compound  case  method  remark  result
amorphous SiO2 with 4.1 OH per 100 Å² of surface  reaction C2H5O* + H* → EtOH at a full inhibitor layer of ethanol (bound by EtOH + OH* → C2H5O* + H2O; 3.4 per nm²), cell footprint 1.45 nm²  ωB97M-V//r2SCAN+rVV10  r2SCAN+rVV10 missed its lab check on layers' densities and losses; one patch of a glass that a learned potential made; the slab has a lower form  ΔE_rxn to the separated products 2.23 eV
*COOH → *COH + *O over Ru(0001)  -  r2SCAN+rVV10//rev-vdW-DF2  not checked against measurements  ΔE_rxn (species adsorbed separately) -0.88 eV
clean (100) surface of TiN  reaction [C2H3O2]* + MoF6 → F* + [C2H3O2]MoF5* at a full inhibitor layer of acetic acid (bound by AcOH → C2H3O2* + ½ H2; 5.6 per nm²), cell footprint 1.78 nm²  r2SCAN+rVV10  not checked against measurements  reaction energy from the separated reactants to the adsorbed products -1.74 eV
reaction Sc(C2H4)Cp2* → ScCp2* + C2H4* on Al/Sc-terminated Al3Sc(111)  -  RPBE//rev-vdW-DF2  this method puts whole depositions too far uphill  ΔE_rxn (species adsorbed separately) 0.25 eV